According to transition-state theory on optB88-vdW//r²SCAN+rVV10, the reaction Mo(NtBu)2(NMe2)2 → Mo(NtBu)2(NMe2)* + NMe2* (Mo(NtBu)2(NMe2)2 = bis(tert-butylimido)bis(dimethylamido)molybdenum) at a full inhibitor layer of bis(dimethylamino)dimethylsilane (bound by SiMe2(NMe2)2 → SiC4H12N* + C2H6N*; 1.1 per nm²) on clean TiN(100) (1.78 nm² periodic slab, gas held at 10 Pa) (remark: not checked against measurements; with estimated vibrations) has an activation energy for reaction out of the adsorbed state from the Arrhenius equation at 250 °C of 1.37 eV, a base-10 logarithm of the unimolecular rate constant from the adsorbed state in s⁻¹ at 250 °C of -4.6 and a log₁₀ of the forward reaction rate per surface site (s⁻¹) at 250 °C, back reaction ignored of -11.0.